PBEsol on r2SCAN+rVV10 geometries gives a wurtzite AlN (10-10) slab model (space group P63mc, 6 cation layers, no substrate) (2×1 surface unit cell, area 31 Å², H2O adsorbed on both sides, 4 on each) (remark: not checked against measurements) an energy relative to bulk wurtzite (P63mc) and isolated H2O at 0 K of -376.4 meV per cation.
r2SCAN+rVV10 gives a wurtzite GaN (10-10) slab model (space group P63mc, 6 cation layers, no substrate) (2×1 surface unit cell, area 33 Å², H2O adsorbed on both sides, 3 on each) (remark: not checked against measurements) an energy relative to bulk wurtzite (P63mc) and isolated H2O at 0 K of -151.1 meV per cation.
r2SCAN on r2SCAN+rVV10 geometries gives a wurtzite ZnO (10-10) slab model (space group P63mc, 6 cation layers, no substrate) (2×1 surface unit cell, area 34 Å², H2O adsorbed on both sides, 3 on each) (remark: not checked against measurements) an energy relative to bulk wurtzite (P63mc) and isolated H2O at 0 K of -89.1 meV per cation.